First-principles data

Calculations on the reaction SnH4(g) → SnH3* + H* (dissociative adsorption) at two neighbouring atoms of a step's edge (bare Si and bare Si) on otherwise H-covered Si(001)-2×1 with unrebonded SB steps (4.73 nm² cell) with r2SCAN+rVV10 yield a ZPE contribution to the adsorption energy of the precursor state before reaction of 0.02 eV and a ZPE(product) − ZPE(separated reactants) of 0.08 eV.